Calculated properties

Task: estimate the ωB97M-V/SMD//B3LYP-D4 with 12 explicit outer waters and a learned potential's vibrations result for the aqueous conversion of [Cd(H3SiO4)(OH)(H2O)4] (octahedral, singlet, ligand bound by 1 O, protonated at O ×3) to [Cd(H3SiO4)(OH)(H2O)3] (trigonal bipyramidal, singlet, ligand bound by 1 O, protonated at O ×3) (balanced by liquid water; ligand, in any protonation state: silicate) (remark: not checked against measurements; unsure by about 10 kJ/mol).
Answer: change in standard Gibbs free energy at 25 °C 32.0 kJ mol⁻¹

Q: What does ωB97X-D3(BJ) give for the gas-phase ligand exchange MoHCp(CO)3 + Zn(C2H5)2 → Mo(C2H5)Cp(CO)3 + ZnH(C2H5)?
A: The length of the newly formed Mo–C bond in the first product is 2.31 Å, the Mayer bond order of the first product's new molybdenum–carbon bond is 0.93, the Hirshfeld partial charge on the Mo atom of the first product is 0.34 e, the distance between the newly bonded Zn and H atoms in the second product is 1.54 Å, the Mayer bond order of the second product's new zinc–hydrogen bond is 0.94 and the Hirshfeld atomic charge of Zn in the second reaction product is 0.41 e.

Task: estimate the HSE06 hybrid DFT result for a Pd_C center in diamond (carbon) (charge -1, spin 3/2, about Td symmetry, nucleus: C with 4 C at 1.54 Å, 4.62 Å from the atom with the most spin, mean of 4 alike).
Answer: carbon-13 contact hyperfine coupling 1.59 MHz, anisotropic ¹³C HFC A_aniso (A∥ = A_iso + 2A_aniso) 0.12 MHz, integrated spin magnetization in the atom's Voronoi volume 0.002 electrons, atomic s spin population ρs (PAW sphere) 0.001 electrons and net p-electron spin within the atom's projector augmented-wave sphere 0.001 electrons

Task: estimate the RPBE on r2SCAN geometries result for Y migration by the vacancy mechanism in Mo in Im-3m (on Mo's site, paired with a vacancy of Mo) (remark: not checked against measurements).
Answer: 3D migration barrier 1.54 eV, E_saddle,max (solute hops) − E_min (solute–vacancy pair) 0.30 eV and solute–vacancy binding energy (positive = attractive) 0.60 eV

Q: What does optB88-vdW//rev-vdW-DF2 give for the reaction AlH3(N(CH3)3)* → AlH2(N(CH3)3)* + H* on Al-terminated γ-TiAl(110) precovered with 8.8 Cl per nm² (1.37 nm² cell) (remark: the same calculation in rev-vdW-DF2 missed its lab check on clean surfaces' barriers; the layer has a lower arrangement that the search missed; the surface itself rearranges; counts from the reactant's rearranged layer; the search may have missed a lower arrangement of the layer; may include a further rebuilding of the surface; the layer is metastable; no saddle, as the path falls straight to the products)?
A: The E_max of the proposed path vs. gas-phase reactant is -1.70 eV.

Q: What does HSE06 on r2SCAN geometries give for a Ga atom (bonded to 4 O; to 5 O without the defect; 3.30 Å from the defect) at an O vacancy holding one H (charge -1; as H on metal; the missing O was bonded to 2 Ga and 2 Zn; nearest metals Zn at 1.6 Å, Ga at 1.8 Å, Ga at 2.1 Å, Zn at 2.2 Å and Ga at 3.2 Å) in a-GaZnO (Ga:Zn = 5:1) (remark: such values missed their lab check; a learned potential made the glass; metals trap two of the electrons)?
A: The C_Q(⁷¹Ga) is -21.9 MHz.

Q: What does a collision-limit estimate on ωB97M-V//PBE0-D3(BJ) give for the gas-phase reaction NbCl5(NMe3) → NbCl5 + NMe3 (remark: not checked against measurements)?
A: The log10 of an upper bound on the high-pressure rate constant in s⁻¹ at 200 °C is 7.7, the log10 of an upper bound on the high-pressure rate constant in s⁻¹ at 300 °C is 9.4 and the log10 of an upper bound on the high-pressure rate constant in s⁻¹ at 400 °C is 10.6.

Q: What does PBEsol on r2SCAN geometries give for Ga diffusion via vacancies in cubic ScAl intermetallic in Pm-3m (starting from Ga on Sc's site and a vacancy of Sc, whose lowest pair has Ga moved to Al's site) (remark: the same calculation in r2SCAN missed its lab check; the whole cell distorts, so it may depend on the cell's size; an upper bound)?
A: The extrinsic diffusion activation energy (fixed vacancy concentration) is 0.99 eV.

Q: What does HSE06 on r2SCAN geometries give for an O atom (bonded to 1 In and 2 Ga; 3.62 Å from the defect) at an O vacancy holding one H (charge +1; as H on metal; the missing O was bonded to 1 In and 2 Ga; nearest metals Ga at 1.8 Å, Ga at 2.2 Å, In at 3.3 Å, In at 3.4 Å and Ga at 3.5 Å) in In-Ga-Zn oxide (amorphous, 1:2:1 metal atomic ratio) (remark: such values missed their lab check; a learned potential made the glass)?
A: The C_Q(¹⁷O) is 4.92 MHz.

Q: What does DFT (PBEsol) give for the band of the O-H stretch of weakly hydrogen-bonded OH bonded to Si (the higher in wavenumber of 2 such; 2 modes per cell) at the reacting site before the step O-H* + SiMe3(NMe2) → O-SiMe3* + HNMe2 on hydroxylated α-cristobalite SiO2(101) (single silanols, 4.9 OH/nm²) (1.6 nm² cell) (remark: not checked against measurements)?
A: The surface-normal component of the infrared intensity per cell is 2.6 km/mol.

Task: estimate the r2SCAN on r2SCAN+rVV10 geometries result for a C atom (in C4H10Ga; bonded to 3 H and C; one of 2 alike) of reacted GaEt3 (split into C4H10Ga (on O) and C2H5 (on Zn)) on hydroxylated wurtzite ZnO(0001), with 5.6 bridging OH per nm² (coverage 0.92 per nm²) (remark: the slab has an unscreened polarization field; other products may be lower).
Answer: Bader charge on C in the ground state -0.02 e, final-state Bader charge of C, including the core-hole charge -1.09 e, adsorbate's uptake of Bader electrons in response to core ionisation (overstates the charge transfer) 0.18 and spread of the C 1s initial-state shifts across like atoms (highest minus lowest) 0.32 eV

Task: estimate the rev-vdW-DF2 result for an ordered monolayer of the alkyne C12H5F17 (R-C≡CH → RCC* + ½ H2, R = 1H,1H,2H,2H-perfluorodecyl) on bare Co(0001) (3.81 molecules per nm², 2 per cell) (remark: this kind of calculation missed its lab check; such tilts were far too large).
Answer: average tilt of the tails away from the perpendicular to the surface 27 deg

Task: estimate the HSE06 hybrid DFT result for the (Ti_Si + Be_Si) complex in 4H-silicon carbide (4H polytype, charge 0, spin 1, on the hexagonal site of Si and the quasi-cubic site of Si, about Cs symmetry, nucleus: C with 1 Be at 1.79 Å, 2 Si at 1.85 Å and 1 Ti at 2.01 Å, 3.03 Å from the atom with the most spin).
Answer: carbon-13 contact hyperfine coupling 20.7 MHz, anisotropic ¹³C HFC A_aniso (A∥ = A_iso + 2A_aniso) 13.4 MHz, integrated spin magnetization in the atom's Voronoi volume 0.300 electrons, atomic s spin population ρs (PAW sphere) 0.011 electrons and net p-electron spin within the atom's projector augmented-wave sphere 0.167 electrons

Q: What does LAK on r2SCAN geometries give for a Ga atom (neighbours O at 1.79, 1.83, 1.89 and 1.94 Å; nearest metal Zn at 2.89 Å; 6.19 Å from the defect) at an O vacancy holding one H (charge 0; as H on metal; the missing O was bonded to 1 Ga and 2 Zn; nearest metals Ga at 1.7 Å, Zn at 2.8 Å, Zn at 2.8 Å, In at 3.0 Å and In at 3.6 Å) in amorphous InGaZnO4 of low density (4.75 g/cm³) (remark: not checked against measurements; a learned potential made the glass; the isotropic part lacks core polarization; this form is never the stable one in HSE06)?
A: The isotropic average Tr(A)/3 of the ⁶⁹Ga hyperfine tensor is 87.7 MHz, the principal hyperfine parameter Aii(⁶⁹Ga), smallest by absolute value is 84.2 MHz, the intermediate-magnitude ⁶⁹Ga A-tensor principal component is 85.0 MHz and the ⁶⁹Ga HFC tensor principal value of greatest magnitude is 93.7 MHz.

Task: estimate the TASK on r2SCAN geometries result for BN in the cubic F-43m structure with 3.12% of the B atoms replaced by Be (2.7×10²¹ cm⁻³) (periodic array of neutral dopants, at the undoped r2SCAN lattice, no spin-orbit coupling) (remark: the same calculation in HSE06 missed its lab check).
Answer: calculated ΔEg (undoped host, same hole density, jellium background) 0.058 eV, optical effective mass of the undoped host with the same number of holes in a jellium background 0.697 m_0 and unscreened plasmon energy of the undoped host at matched hole density in a homogeneous neutralizing background 2.29 eV

Task: estimate the PBE0-D3(BJ)/SMD//B3LYP-D4 with 12 explicit outer waters result for the aqueous equilibrium [Co(H2O)6]²⁺ + C6H15NO3 ⇌ [Co(C6H15NO3)(H2O)2]²⁺ + 4 H2O (ligand, in any protonation state: triethanolamine) (remark: the same calculation in ωB97M-V/SMD missed its lab check; the method's mean absolute error on like measurements is 3.3 log units).
Answer: binding constant expressed as log10 K at 25 °C 9.7

Q: What does r2SCAN+rVV10 give for trigonal tin disulfide in P-3m1 (1T polytype, in tension along [2-1-10], other stresses relaxed) (remark: past the first instability in r2SCAN+rVV10)?
A: The [01-10] lateral strain at a longitudinal tensile strain of 17.5% is -4.1 %, the [01-10] lateral strain at a longitudinal tensile strain of 20% is -4.7 %, the [01-10] lateral strain at a longitudinal tensile strain of 22.5% is -5.1 %, the [01-10] lateral strain at a longitudinal tensile strain of 25% is -5.5 %, the [01-10] lateral strain at a longitudinal tensile strain of 27.5% is -5.9 % and the [01-10] lateral strain at a longitudinal tensile strain of 30% is -6.2 %.

Task: estimate the HSE06 hybrid DFT result for interstitial hydrogen near the HfSiO4/Si(001) heterointerface (0.1 Å into the amorphous HfSiO4 from interface 2, the lower (001) face of Si against HfSiO4, bonded to 2 Si at charge +1, bonded to 1 Si at charge -1) (remark: one site in one model; this method missed its lab check; includes rebonding).
Answer: ΔQ (+1/-1) 7.0 amu^½ Å

Task: estimate the PBEsol on HSE06 geometries result for the (Li_i + Ba_Hf) complex in monoclinic hafnium oxide in P2_1/c (charge 0, spin 1/2, about C1 symmetry, nucleus: Hf with 7 O at 2.02 to 2.22 Å, 2.17 Å from the atom with the most spin) (remark: this charge is never the stable one; the isotropic part lacks core polarization).
Answer: ¹⁷⁷Hf isotropic hyperfine parameter a_iso -9.67 MHz and ¹⁷⁷Hf anisotropic hyperfine parameter b (A∥ = a + 2b) -0.45 MHz

Q: What does B2GP-PLYP-D3(BJ)//ωB97X-D3(BJ) give for gaseous CoCp(thf) (name: (cyclopentadienyl)(tetrahydrofuran)cobalt) (remark: not checked against measurements)?
A: The vertical ionization energy is 5.93 eV and the adiabatic IE is 5.83 eV.

Task: estimate the ωB97M-V//ωB97X-D3(BJ) result for gaseous SeH(hmds) (name: (bis(trimethylsilyl)amido)hydridoselenium) (remark: not checked against measurements; spin-contaminated).
Answer: first VDE of the corresponding monoanion 2.75 eV

Q: What does r2SCAN meta-GGA give for InAlP2 (P-4m2) at a substitutional Mg doping level of 1.4×10²¹/cm³ (12.5% of In positions) (ordered alloy, periodic array of neutral dopants, at the undoped r2SCAN lattice, no spin-orbit coupling) (remark: not checked against measurements)?
A: The free holes per dopant is 1.

Task: estimate the HSE06 on r2SCAN geometries result for an O atom (bonded to 2 In and 1 Ga; to 3 In and 1 Ga without the defect; 3.02 Å from the defect) at an O vacancy holding one H (charge -1; as H on metal; the missing O was bonded to 2 In and 1 Ga; nearest metals In at 1.6 Å, Ga at 1.8 Å, In at 2.2 Å, In at 3.5 Å and In at 3.5 Å) in amorphous In-Ga oxide (In:Ga = 2:1) (remark: such values missed their lab check; a learned potential made the glass; it may ionize in a larger cell; metals trap two of the electrons, and in HSE06 such forms are almost never as stable as charge +1).
Answer: C_Q(¹⁷O) 3.71 MHz

Q: What does r2SCAN-D4/SMD//B3LYP-D4 give for aqueous-phase scission of the indium–phosphorus bond in In(OH)2(H2O)-PH2 (a molecular model for InP) by HF (1 further explicit water, etchant at 1 mol/L, a path on which the metal first binds the new group) (remark: this method missed its lab check; the change with temperature is unreliable; the metal has fewer neighbors than in many solids, so may react far more easily than its film; the metal may hold too few waters; ωB97M-V's barriers on metals are below measured ones)?
A: The log10(k_Eyring/s⁻¹) per bond at 80 °C with 1 mol/L etchant is 0.1.

Q: What does DFT (PBEsol) give for anion-doped polar o-HfO2 with 3.12% of the anion sites occupied by N and 1.56% of the O sites vacant as charge compensation (clamped to the polar phase's (111) plane at +2% biaxial strain, in its own lowest orientation, Hf32O61N2 cell) (remark: not checked against measurements)?
A: The total energy relative to the ferroelectric orthorhombic (Pca2_1) film is 0.0 meV per formula unit.

Task: estimate the optB88-vdW//rev-vdW-DF2 result for an adlayer of atomic B on Rh(100) (1.16 nm² cell) (remark: the surface itself rearranges; may be far too high, as forms that rebuild the surface were set aside).
Answer: average formation energy per adsorbate with respect to BH3 and H2 gases, 23.2 adsorbates/nm² -1.35 eV

Task: estimate the DFT (PBEsol) result for the band of the Mo-O stretch of O bonded to Mo and two Ti (one mode per cell) at the reacting site before the step MoO2Cl* → MoO2* + Cl* (earlier: MoO2Cl2 dissociates at its bond to Cl) on bare anatase TiO2(101) (1.2 nm² cell) (remark: not checked against measurements; rough, from few k-points).
Answer: total in-plane IR intensity per cell (both components added) 400 km/mol

Task: estimate the HSE06 on r2SCAN geometries result for an O atom (bonded to 3 In and 1 Zn; 3.97 Å from the defect) at an O vacancy holding one H (charge +1; as H on metal; the missing O was bonded to 3 In and 1 Zn; nearest metals In at 1.9 Å, In at 2.3 Å, In at 2.3 Å, Zn at 2.7 Å and In at 3.3 Å) in a-InZnO (In:Zn = 2:1) (remark: such values missed their lab check; a learned potential made the glass; the sign means little, as η is near 1).
Answer: C_Q(¹⁷O) 2.13 MHz

Task: estimate the r2SCAN on r2SCAN+rVV10 geometries result for intact adsorbed HfCp(NMe2)3 on bare CoSi2(111), ending in a Si-Co-Si trilayer (coverage 0.91 per nm²) (remark: partly dissociated, with a bond stretched by over 18%).
Answer: Φ (with adsorbate) 4.17 eV

Task: estimate the r2SCAN meta-GGA result for the (H_i + W_Hf) complex in HZO in Pc (polar orthorhombic phase, Hf and Zr in alternate (001) planes, charge -2, C1 symmetry, atom: the defect's H, with 1 W, 2 O, 1 Zr and 1 Hf as neighbours).
Answer: ωE (stiffest axis, all other atoms clamped) 1971 cm⁻¹, Einstein wavenumber along the intermediate principal axis (all other atoms fixed) 1314 cm⁻¹ and single-atom vibrational frequency in the softest direction with all other atoms frozen 756 cm⁻¹

Task: estimate the PBEsol ΔSCF on r2SCAN+rVV10 geometries result for an N atom (bonded to 2 C and Ta; one of 4 alike) of intact adsorbed Ta(NMe2)5 on amorphous Al2O3 with 7.2 OH groups/nm² (coverage 0.45 per nm²) (remark: not checked against measurements; one small patch, and a learned potential made the glass; the surface is metastable, as it has a lower form; partly dissociated, with a bond stretched by over 18%; at best metastable, as a reacted form is lower; a bond of the surface opens).
Answer: ΔBE(N 1s) referenced to N with 2 C neighbors and one Ta neighbor in gaseous Ta(NMe2)5, 5-atom average -0.51 eV

Task: estimate the r2SCAN meta-GGA result for In-doped wurtzite CdS (P6₃mc) with In on 2.78% of the Cd sites (5.5×10²⁰ cm⁻³) (periodic array of neutral dopants, at the undoped r2SCAN+rVV10 lattice) (remark: not checked against measurements).
Answer: mean lattice strain Δa/a on cell relaxation 0.170 %, lattice strain parallel to c on releasing the cell constraint 0.275 %, in-plane lattice strain (⊥ c) on relaxing the cell 0.117 %, dopant lattice expansion coefficient β = (Δa/a)/N 3.06 Å³ and calculated band gap change due to dopant-induced lattice strain alone -0.016 eV